First-principles data

| Formula | Space group | System | Method | Remark | Result |
|---|---|---|---|---|---|
| Na$_{2}$MoOBr$_{5}$ | I4mm, tetragonal | - | DFT (LDA) | not the ground state; doubtful: the gap is so narrow that the bands may be inverted | directional harmonic mean hole mass ⟨1/m$_{h}$*⟩⁻¹ 1.846 m_0 |
| BeHg$_{4}$Se$_{5}$ | I-4, tetragonal | +2% (001) biaxial strain | vdW-DF2 | - | volume 30 Å³ per atom |